Simulation summary

crystal	symmetry	system	theory	average DOS within approximately ±0.4 eV of the Fermi level [states/eV per atom]
Hf$_2$NiP	P2$_1$/m	-	OFR2	0.618
La2Pt3NiGa4	P-4m2	neutral Ga interstitial, 30-atom cell	r2SCAN meta-GGA	0.562